Computed values

When Cu2BeSiS4 (I-42m) is calculated with r2SCAN meta-GGA, the lattice thermal conductivity along the a axis at 300 K from the Boltzmann transport equation with r2SCAN is 10.45 W/m·K, the κ_ph(300 K) parallel to b from the Peierls–Boltzmann equation at the r²SCAN level is 10.45 W/m·K, the lattice contribution to the c-axis thermal conductivity at 300 K from Boltzmann transport theory at the r2SCAN level is 9.19 W/m·K, the phonon mean free path at 50% cumulative lattice thermal conductivity at 300 K (BTE, r2SCAN) is 124.9 nm, the directionally averaged lattice thermal conductivity κ_l at 300 K for a monoisotopic composition (Peierls–Boltzmann equation, r2SCAN) is 10.12 W/m·K and the 4ph scattering rate Γ_4ph normalised by the total rate for heat-carrying modes at 300 K (BTE with r2SCAN force constants) is 11.4 %.
We ran r2SCAN meta-GGA on wurtz-stannite Cu2MgSiS4 and found that its lattice thermal conductivity along the a axis at 300 K from the Boltzmann transport equation with r2SCAN is 5.33 W/m·K, its κ_ph(300 K) parallel to b from the Peierls–Boltzmann equation at the r²SCAN level is 4.15 W/m·K, its lattice contribution to the c-axis thermal conductivity at 300 K from Boltzmann transport theory at the r2SCAN level is 4.91 W/m·K, its phonon mean free path at 50% cumulative lattice thermal conductivity at 300 K (BTE, r2SCAN) is 134.9 nm, its directionally averaged lattice thermal conductivity κ_l at 300 K for a monoisotopic composition (Peierls–Boltzmann equation, r2SCAN) is 4.82 W/m·K and its 4ph scattering rate Γ_4ph normalised by the total rate for heat-carrying modes at 300 K (BTE with r2SCAN force constants) is 12.0 %.
When Ba3AsP2 (P-62m) is calculated with r2SCAN+rVV10, the lattice thermal conductivity along the a axis at 300 K from the Boltzmann transport equation with r2SCAN is 1.91 W/m·K, the κ_ph(300 K) parallel to b from the Peierls–Boltzmann equation at the r²SCAN level is 1.91 W/m·K, the lattice contribution to the c-axis thermal conductivity at 300 K from Boltzmann transport theory at the r2SCAN level is 1.82 W/m·K, the phonon mean free path at 50% cumulative lattice thermal conductivity at 300 K (BTE, r2SCAN) is 28.4 nm, the directionally averaged lattice thermal conductivity κ_l at 300 K for a monoisotopic composition (Peierls–Boltzmann equation, r2SCAN) is 1.88 W/m·K and the 4ph scattering rate Γ_4ph normalised by the total rate for heat-carrying modes at 300 K (BTE with r2SCAN force constants) is 7.9 %.
We ran r2SCAN+rVV10 on CuGa3P2Se2 (P-4m2) and found that its lattice thermal conductivity along the a axis at 300 K from the Boltzmann transport equation with r2SCAN is 13.58 W/m·K, its κ_ph(300 K) parallel to b from the Peierls–Boltzmann equation at the r²SCAN level is 13.58 W/m·K, its lattice contribution to the c-axis thermal conductivity at 300 K from Boltzmann transport theory at the r2SCAN level is 7.23 W/m·K, its phonon mean free path at 50% cumulative lattice thermal conductivity at 300 K (BTE, r2SCAN) is 152.3 nm, its directionally averaged lattice thermal conductivity κ_l at 300 K for a monoisotopic composition (Peierls–Boltzmann equation, r2SCAN) is 11.71 W/m·K and its 4ph scattering rate Γ_4ph normalised by the total rate for heat-carrying modes at 300 K (BTE with r2SCAN force constants) is 12.6 %.
We ran r2SCAN meta-GGA on Bi2PdO4 (P4/ncc) and found that its lattice thermal conductivity along the a axis at 300 K from the Boltzmann transport equation with r2SCAN is 4.85 W/m·K, its κ_ph(300 K) parallel to b from the Peierls–Boltzmann equation at the r²SCAN level is 4.85 W/m·K, its lattice contribution to the c-axis thermal conductivity at 300 K from Boltzmann transport theory at the r2SCAN level is 5.66 W/m·K, its phonon mean free path at 50% cumulative lattice thermal conductivity at 300 K (BTE, r2SCAN) is 58.8 nm, its directionally averaged lattice thermal conductivity κ_l at 300 K for a monoisotopic composition (Peierls–Boltzmann equation, r2SCAN) is 5.14 W/m·K and its 4ph scattering rate Γ_4ph normalised by the total rate for heat-carrying modes at 300 K (BTE with r2SCAN force constants) is 6.0 %.
We ran r2SCAN meta-GGA on skutterudite Ge3Ir2Se3 and found that its lattice thermal conductivity along the a axis at 300 K from the Boltzmann transport equation with r2SCAN is 9.95 W/m·K, its κ_ph(300 K) parallel to b from the Peierls–Boltzmann equation at the r²SCAN level is 9.95 W/m·K, its lattice contribution to the c-axis thermal conductivity at 300 K from Boltzmann transport theory at the r2SCAN level is 9.37 W/m·K, its phonon mean free path at 50% cumulative lattice thermal conductivity at 300 K (BTE, r2SCAN) is 119.2 nm, its directionally averaged lattice thermal conductivity κ_l at 300 K for a monoisotopic composition (Peierls–Boltzmann equation, r2SCAN) is 10.02 W/m·K and its 4ph scattering rate Γ_4ph normalised by the total rate for heat-carrying modes at 300 K (BTE with r2SCAN force constants) is 2.0 %.
We ran r2SCAN meta-GGA on Ga4TiO8 (C2/m) and found that its lattice thermal conductivity along the a axis at 300 K from the Boltzmann transport equation with r2SCAN is 5.31 W/m·K, its κ_ph(300 K) parallel to b from the Peierls–Boltzmann equation at the r²SCAN level is 17.17 W/m·K, its lattice contribution to the c-axis thermal conductivity at 300 K from Boltzmann transport theory at the r2SCAN level is 7.33 W/m·K, its phonon mean free path at 50% cumulative lattice thermal conductivity at 300 K (BTE, r2SCAN) is 33.0 nm, its directionally averaged lattice thermal conductivity κ_l at 300 K for a monoisotopic composition (Peierls–Boltzmann equation, r2SCAN) is 10.15 W/m·K and its 4ph scattering rate Γ_4ph normalised by the total rate for heat-carrying modes at 300 K (BTE with r2SCAN force constants) is 10.2 %.
We ran r2SCAN meta-GGA on Ba6ZrS8 (Fm-3m) and found that its lattice thermal conductivity along the a axis at 300 K from the Boltzmann transport equation with r2SCAN is 2.43 W/m·K, its κ_ph(300 K) parallel to b from the Peierls–Boltzmann equation at the r²SCAN level is 2.43 W/m·K, its lattice contribution to the c-axis thermal conductivity at 300 K from Boltzmann transport theory at the r2SCAN level is 2.43 W/m·K, its phonon mean free path at 50% cumulative lattice thermal conductivity at 300 K (BTE, r2SCAN) is 86.6 nm, its directionally averaged lattice thermal conductivity κ_l at 300 K for a monoisotopic composition (Peierls–Boltzmann equation, r2SCAN) is 2.44 W/m·K and its 4ph scattering rate Γ_4ph normalised by the total rate for heat-carrying modes at 300 K (BTE with r2SCAN force constants) is 5.1 %.
When ZrSnO4 (Cmmm) is calculated with r2SCAN meta-GGA, the lattice thermal conductivity along the a axis at 300 K from the Boltzmann transport equation with r2SCAN is 24.23 W/m·K, the κ_ph(300 K) parallel to b from the Peierls–Boltzmann equation at the r²SCAN level is 25.89 W/m·K, the lattice contribution to the c-axis thermal conductivity at 300 K from Boltzmann transport theory at the r2SCAN level is 39.19 W/m·K, the phonon mean free path at 50% cumulative lattice thermal conductivity at 300 K (BTE, r2SCAN) is 63.1 nm, the directionally averaged lattice thermal conductivity κ_l at 300 K for a monoisotopic composition (Peierls–Boltzmann equation, r2SCAN) is 30.62 W/m·K and the 4ph scattering rate Γ_4ph normalised by the total rate for heat-carrying modes at 300 K (BTE with r2SCAN force constants) is 4.0 %.
When LiBaP (P6_3/mmc) is calculated with r2SCAN meta-GGA, the lattice thermal conductivity along the a axis at 300 K from the Boltzmann transport equation with r2SCAN is 3.15 W/m·K, the κ_ph(300 K) parallel to b from the Peierls–Boltzmann equation at the r²SCAN level is 3.15 W/m·K, the lattice contribution to the c-axis thermal conductivity at 300 K from Boltzmann transport theory at the r2SCAN level is 2.86 W/m·K, the phonon mean free path at 50% cumulative lattice thermal conductivity at 300 K (BTE, r2SCAN) is 44.0 nm, the directionally averaged lattice thermal conductivity κ_l at 300 K for a monoisotopic composition (Peierls–Boltzmann equation, r2SCAN) is 3.08 W/m·K and the 4ph scattering rate Γ_4ph normalised by the total rate for heat-carrying modes at 300 K (BTE with r2SCAN force constants) is 7.6 %.
When MgBeTe2 (I-42d) is calculated with r2SCAN meta-GGA, the lattice thermal conductivity along the a axis at 300 K from the Boltzmann transport equation with r2SCAN is 16.69 W/m·K, the κ_ph(300 K) parallel to b from the Peierls–Boltzmann equation at the r²SCAN level is 16.69 W/m·K, the lattice contribution to the c-axis thermal conductivity at 300 K from Boltzmann transport theory at the r2SCAN level is 14.56 W/m·K, the phonon mean free path at 50% cumulative lattice thermal conductivity at 300 K (BTE, r2SCAN) is 97.8 nm, the directionally averaged lattice thermal conductivity κ_l at 300 K for a monoisotopic composition (Peierls–Boltzmann equation, r2SCAN) is 18.42 W/m·K and the 4ph scattering rate Γ_4ph normalised by the total rate for heat-carrying modes at 300 K (BTE with r2SCAN force constants) is 13.8 %.
We ran r2SCAN meta-GGA on In2Si2O7 (C2/m) and found that its lattice thermal conductivity along the a axis at 300 K from the Boltzmann transport equation with r2SCAN is 8.96 W/m·K, its κ_ph(300 K) parallel to b from the Peierls–Boltzmann equation at the r²SCAN level is 8.09 W/m·K, its lattice contribution to the c-axis thermal conductivity at 300 K from Boltzmann transport theory at the r2SCAN level is 10.64 W/m·K, its phonon mean free path at 50% cumulative lattice thermal conductivity at 300 K (BTE, r2SCAN) is 56.3 nm, its directionally averaged lattice thermal conductivity κ_l at 300 K for a monoisotopic composition (Peierls–Boltzmann equation, r2SCAN) is 9.32 W/m·K and its 4ph scattering rate Γ_4ph normalised by the total rate for heat-carrying modes at 300 K (BTE with r2SCAN force constants) is 11.4 %.